{"formula": "Pt5Te4", "sg": "I4/m", "xc": "r2SCAN meta-GGA", "theoretical density [g/cm³]": 11.94, "energy relative to competing phases [meV per atom]": 111, "E_coh per atom [eV/atom]": 4.39, "density of states at the Fermi level [per eV per atom]": 0.40}
{"formula": "MgAl₄O₂N₄H₂", "sg": "P-3m1", "xc": "r2SCAN+rVV10", "theoretical density [g/cm³]": 2.92, "E_coh per atom [eV/atom]": 5.33}
{"formula": "Ti₈O₂N₃", "sg": "C2/m", "xc": "r2SCAN meta-GGA", "theoretical density [g/cm³]": 5.10, "energy relative to competing phases [meV per atom]": 73, "E_coh per atom [eV/atom]": 6.22, "density of states at the Fermi level [per eV per atom]": 0.57}
{"formula": "ScZr₁₁N₁₆", "sg": "Pm", "xc": "r2SCAN meta-GGA", "theoretical density [g/cm³]": 6.44, "energy relative to competing phases [meV per atom]": 122, "E_coh per atom [eV/atom]": 6.81, "density of states at the Fermi level [per eV per atom]": 0.23}
{"formula": "Pd₅Be₄Se", "sg": "I4/mmm", "xc": "DFT (PBEsol)", "theoretical density [g/cm³]": 8.52, "density of states at the Fermi level [per eV per atom]": 0.37}
{"formula": "Mo₂Ni₃Ge", "sg": "P6₃/mmc", "xc": "r2SCAN meta-GGA", "theoretical density [g/cm³]": 9.81, "energy relative to competing phases [meV per atom]": -16, "E_coh per atom [eV/atom]": 5.03, "density of states at the Fermi level [per eV per atom]": 0.69}
{"formula": "La₄RhTe₃", "sg": "I4₁32", "xc": "r2SCAN+rVV10", "theoretical density [g/cm³]": 6.68, "E_coh per atom [eV/atom]": 5.32, "density of states at the Fermi level [per eV per atom]": 0.536}
{"formula": "4H-SiC", "sg": "P6₃mc", "xc": "r2SCAN+rVV10", "theoretical density [g/cm³]": 3.23, "energy relative to competing phases [meV per atom]": -323, "E_coh per atom [eV/atom]": 6.59, "observed": "density 3.2 g/cm³ (4H); SiC (zinc blende, F-43m): cohesive energy 1185 kJ/mol"}
{"formula": "ReCl₃", "sg": "R-3m", "xc": "r2SCAN+rVV10", "theoretical density [g/cm³]": 4.77, "energy relative to competing phases [meV per atom]": -75, "E_coh per atom [eV/atom]": 3.90, "observed": "density 4.81 g/cm³ (hexagonal), cohesive energy 3.65 eV per atom (heats of formation)"}
{"formula": "Fe2Pd5Pt2", "sg": "C2/m", "xc": "r2SCAN meta-GGA", "theoretical density [g/cm³]": 13.11, "energy relative to competing phases [meV per atom]": -7, "E_coh per atom [eV/atom]": 4.78, "density of states at the Fermi level [per eV per atom]": 0.47}
{"formula": "Pd₂SiSe₄", "sg": "I422", "xc": "rev-vdW-DF2", "theoretical density [g/cm³]": 5.88, "energy relative to competing phases [meV per atom]": 31}
{"formula": "Ti₇MoN₈", "sg": "P-43m", "xc": "r2SCAN meta-GGA", "theoretical density [g/cm³]": 5.90, "energy relative to competing phases [meV per atom]": 35, "E_coh per atom [eV/atom]": 6.53, "density of states at the Fermi level [per eV per atom]": 0.44}
{"formula": "CsBiO₃", "sg": "R-3", "xc": "r2SCAN meta-GGA", "theoretical density [g/cm³]": 6.39, "energy relative to competing phases [meV per atom]": -28, "E_coh per atom [eV/atom]": 3.51}
{"formula": "ThMo2O8", "sg": "I4/m", "xc": "r2SCAN meta-GGA", "theoretical density [g/cm³]": 4.36, "E_coh per atom [eV/atom]": 6.32, "observed": "ThMo2O8 (β (orthorhombic, low-temperature), Pbca): density 5.01 g/cm³"}
{"formula": "Sr₈Cu₄(NO₄)(AsO₄)₇", "sg": "Pm", "xc": "r2SCAN+U", "theoretical density [g/cm³]": 4.25, "energy relative to competing phases [meV per atom]": 45}
{"formula": "Rh2Ti2V2N3", "sg": "P-3m1", "xc": "r2SCAN meta-GGA", "theoretical density [g/cm³]": 7.57, "energy relative to competing phases [meV per atom]": 94, "E_coh per atom [eV/atom]": 6.10, "density of states at the Fermi level [per eV per atom]": 0.59}